Computed values

We ran rev-vdW-DF2 on a neutral S vacancy in Pb2SSe in P4/nmm (32-atom cell, from the pure elements) and found that its E_form is 2.40 eV.
When neutral V_Mo (next to 2 S, 2 Se and 2 Te) in a sheet of Mo3SSe3Te2 (27-atom supercell, referenced to the pure elements) is calculated with MACE-MPA-0 (machine-learned potential), the E_form is 3.20 eV.